Computed values

vdW-DF3-opt2 run on Nb4SiS8F3 (R3m) finished: E_exfol = 11.4 meV/Å²
r²SCAN+U+rVV10 run on CoO2 (P-31m) finished: E_exfol = 16.1 meV/Å²
r²SCAN+D4 run on monoclinic Bi2HgO4 (C2/m) finished: E_exfol = 31.1 meV/Å², exfoliation energy E_exf (dispersion term omitted) = 17.3 meV/Å²
r²SCAN+U+rVV10 run on α-VTeO4 finished: E_exfol = 58.7 meV/Å²
r²SCAN+rVV10 run on monoclinic Ba4(CN2)2N (C2/m) finished: E_exfol = 55.9 meV/Å², exfoliation energy E_exf (dispersion term omitted) = 49.1 meV/Å²
optB86b-vdW run on monoclinic ordered GeSe0.875S0.125 (Cc) finished: E_exfol = 28.5 meV/Å²
optB86b-vdW run on rhombohedral AlSiS3 (R-3) finished: E_exfol = 22.9 meV/Å²
r²SCAN+U+rVV10 run on monoclinic HgCo3Si4O11Cl2 (Cm) finished: E_exfol = 13.1 meV/Å²
r²SCAN+D3 run on rhombohedral C60 polymer (carbon) finished: E_exfol = 14.0 meV/Å²
r²SCAN+rVV10 run on trigonal Mg10(CN2)9BrCl (P-3m1) finished: E_exfol = 16.3 meV/Å²
r²SCAN+D4 run on orthorhombic vanadium pentoxide (Pnma) finished: E_exfol = 22.3 meV/Å²
r²SCAN+U+rVV10 run on rhombohedral Co6Ta2O9(TeO3)2 (R32) finished: E_exfol = 19.9 meV/Å²
r²SCAN+rVV10 run on tetragonal Pb2Bi2O4Te (I4/mmm), orbitals: Bi O Pb Te finished: E_exfol = 25.6 meV/Å², Bi s contribution to the monolayer valence band maximum = 0.00 %, Bi p contribution to the monolayer valence band maximum = 0.00 %, O s contribution to the monolayer valence band maximum = 0.00 %, O p contribution to the monolayer valence band maximum = 0.00 %, Pb s contribution to the monolayer valence band maximum = 0.00 %
r²SCAN+U+rVV10 run on triclinic Co2TiSi4O12 (P-1) finished: E_exfol = 15.3 meV/Å²
r²SCAN+D4 run on Li6Ir7Te14 (P-3m1) finished: E_exfol = 40.8 meV/Å², exfoliation energy E_exf (dispersion term omitted) = 21.4 meV/Å²
vdW-DF3-opt2 run on rhombohedral Tl2Ge2S3 (R-3m) finished: E_exfol = 19.1 meV/Å²